PBEsol predicts that SnSO (Imma, #74) (remark: doubtful: the cell and its end members may not have kept one structure) has a mixing enthalpy with respect to Fd-3m SnS2 and Fd-3m SnO2 of 17.26 meV per atom.